DFT results

Q: What does PBEsol give for tetragonal RbAg$_3$Mg$_4$Sb$_4$ (space group I4mm) (remark: doubtful: the cell and its end members may not have kept one structure)?
A: The enthalpy of mixing ΔH$_{mix}$ from the P4/nmm end members RbMgSb and AgMgSb is 92.56 meV/atom.